## SnSb2Te4 (#166)
SCAN results
remark: doubtful: the gap is so narrow that the bands may be crossed or inverted
calculated E_g: 0.09 eV

## Rb2SnBr2I4 (#44)
PBE results
formation energy from the elements: -1.09 eV per atom

## zinc-blende InSb (#216)
PET-OMat-S (machine-learned potential) results
highest Γ-point phonon frequency of the simulation cell: 161.2 cm^-1

## MgSiO3 (C2/m), (100) surface, 15.5 Å film
PBEsol results
average nearest-neighbor distance: 1.775 Å
slab thickness d between the centres of the outermost atoms: 14.41 Å
shortest interatomic distance: 1.624 Å

## LiAg2Ge (110) surface (#225), 11.4 Å film
rSCAN results
remark: doubtful: it includes the strain energy of another functional's geometry
surface energy: 0.75 J m⁻²

## PdPt3Ge2Si2 (#6)
PBE results
average DOS within approximately ±0.4 eV of the Fermi level: 0.258 states/eV per atom

## Bi3SbTe6 (#6), free-standing 2D crystal, 1 layer
SevenNet-0+D3(BJ) (machine-learned potential) results
formation energy from the elements: -0.14 eV per atom

## TaNbO5 (010) surface (#11), 5.7 Å film
PBEsol results
calculated lowest direct bandgap: 2.514 eV

## β-GaSe, Ga-site Si, 1 in 16
SevenNet-0 (machine-learned potential) results
remark: doubtful: it includes the strain energy of another functional's geometry
energy of substitution: 0.44 eV

## V2MnFe (P4/mmm), (110) surface, 4.0 Å film
BLYP results
remark: doubtful
net magnetization: 0.10 μB/atom

## CsAg2Cl2Br (P21/m)
PBEsol results
orientationally averaged electronic relative permittivity ε_r,∞: 3.528
static refractive index n(0) averaged over directions: 1.878

## MgCdHgZnTe4 (C2)
PBE results
mean nearest-neighbour (NN) distance of magnesium for a coordination number of 4: 2.826 Å

## 4H-SnS2, free-standing 2D crystal, 2 layers
PBE+D3 results
conduction band minimum below the vacuum level: 5.66 eV
experiment: SnS2 (P-3m1): electron affinity = 4.2 eV

## Ga8TeSe3S4, free-standing 2D crystal
HSE06 results
remark: doubtful
IP: 6.34 eV

## ordered Sn0.5Ge0.5 (#156)
r2SCAN results
average DOS within approximately ±0.2 eV of the Fermi level: 0.124 states/eV per atom

## GaAl3N4 (Cm), under -2.25% of biaxial strain in the (001) plane ({10-11} on the underlying hexagonal axes)
PBEsol results
unit-cell edge length a: 11.19 Å
unit-cell edge length b: 3.060 Å
cell parameter along the c axis: 5.453 Å